According to DFT-PBEsol, Ga$_2$Sc$_3$N$_5$ [I4/mmm] has a theoretical minimum vertical band gap of 0.326 eV.
According to DFT-r2SCAN, SnGe4Se5 [Immm] (-1% uniaxial strain along [001]) has a volume of 23.1 Å^3/atom.
According to DFT-PBEsol, Ba$_2$HfFeO$_6$ [Fm$\bar{3}$m] has a density of electronic states g(E) within roughly 0.2 eV on either side of the Fermi level of 0.402 states/eV per atom, a near-E$_F$ spin polarization of -99.88 %, a VRH shear modulus G of 110.2 GPa, an E$_{Hill}$ of 274.5 GPa, a C$_{11}$ of 331.5 GPa and a C$_{12}$ of 104.1 GPa.
At the DFT-HSE06 level, Nb$_2$Co$_2$GaBi [I$\bar{4}$2d] shows a ρ of 9.709 g cm⁻³, a ⟨d$_{NN}$⟩ of 2.461 Å, an a-axis length of 5.846 Å, a c-axis length of 11.66 Å and an average Bi-site bond length (4 nearest neighbors) of 2.568 Å.
At the DFT-r2SCAN level, ZrTa$_5$B$_6$ [C2/m] shows a density of electronic states g(E) within roughly 0.4 eV on either side of the Fermi level of 0.190 states/eV per atom.
At the DFT-HSE06 level, Ca$_2$SiSe$_4$ [P2$_1$/m] shows a volume of 25.7 Å^3/atom.
According to rev-vdW-DF2, C$_2$H$_3$HgClN [P2$_1$/m] has a formation energy of 0.04 eV per atom.
According to SOGGA, ZnCu$_2$GeSe$_4$ [I$\bar{4}$] has a photon energy at which the absorption coefficient reaches 10 μm⁻¹ of 1.162 eV, a spectral reflectance at 589 nm of 26.82 %, a n(589 nm) of 2.899, an Im(ñ) at 589 nm of 0.803, a n(193 nm) of 1.978 and an Im(ñ) at 193 nm of 2.122.